First-principles data

β-Si3N4 (P63/m), +1% uniaxial strain along [0001] by mBJ → calculated band gap Eg 5.6 eV; vs lab value: unstrained Si3N4 (amorphous): band gap = 5.0 eV (298 K)